Simulation summary

Compound & Space group & Case & Functional & Remark & Result \\
\hline
Nb$_4$ScC$_4$(110) surface & I4/m & Sc-terminated, with NbC beneath and, on the other side, NbC-terminated, with C beneath & DFT (r2SCAN) & - & averaged surface energy E$_{surf}$ 2.36 J/m²; average of the principal surface stresses (mean of both faces, tension positive) 2.1 N/m \\
2H-NbSe2 & P63/mmc & dilute Ta solute & r²SCAN+rVV10 & it replaces Nb; with a chemical potential of -2.67 eV for the replaced atom & impurity solution energy relative to its pure element -2.47 eV \\
PtAg$_2$Br$_8$ & C2/m & - & r²SCAN+rVV10 & - & mean atomic volume 31.1 A^3/atom \\
columbite-type V$_2$MgO$_6$ & - & hydrogen interstitial defect, in the growth limit that most favours this defect & r²SCAN with HSE06 band edges & - & formation energy for E$_F$ in the middle of the band gap -0.30 eV \\
monoclinic Ga$_2$O$_3$ & - & iron substituting for gallium complexed with fluorine substituting for oxygen & hybrid DFT (HSE06) & shallow levels aren't counted & highest stable charge state 2 e; lowest charge at which the defect is stable 0 e \\
In$_2$AgLa(010) surface & Cmcm & Ag-terminated, with 2 In beneath & DFT (r2SCAN) & - & work function φ 4.16 eV \\
stannite InZn$_2$CuS$_4$ & - & magnesium substituting for indium, in the growth limit that most favours this defect & r²SCAN with HSE06 band edges & further charges may be stable & ΔE$_f$(q = 0) with the Fermi energy at the VBM 0.89 eV; ΔE$_f$(q = -1) with the Fermi energy at the VBM 1.25 eV \\
CuYOSe & P4/nmm & magnesium substituting for copper & r²SCAN with HSE06 band edges & further charges may be stable & emission linewidth at 300 K for hole capture by the -1 charge state 0.39 eV \\